Simulation summary

CdLaZnZr (I4/mmm) was studied in r²SCAN, where its lowest Γ-point phonon frequency excluding acoustic modes (imaginary reported as negative) equals 45.94 cm-1.
Within r²SCAN, ZnInAlS4 (I-4) (-1.5% biaxial strain in the (100) plane) is found to have a lowest Γ-point phonon frequency excluding acoustic modes (imaginary reported as negative) of 91.52 cm-1, a direction-averaged optical dielectric constant of 5.148 and a static refractive index n(0) averaged over directions of 2.269.
Cl₄CsH₂Rb (I422) was studied in r²SCAN, where its lowest Γ-point phonon frequency excluding acoustic modes (imaginary reported as negative) equals 36.14 cm-1, its direction-averaged optical dielectric constant equals 2.398, its static refractive index n(0) averaged over directions equals 1.548 and its birefringence (ne − no) equals -0.097.
Within GGA-PBEsol, Pt2NiCuAl2 (R3m) (+6.75% shear strain between [1-100] and [11-20]) is found to have a lowest Γ-point phonon frequency excluding acoustic modes (imaginary reported as negative) of 54.28 cm-1.